Calculated properties

We ran HSE on AgNd3Se7Si [P6_3, No. 173] (remark: 4f levels left out) and found that its calculated E_gap is 2.2 eV.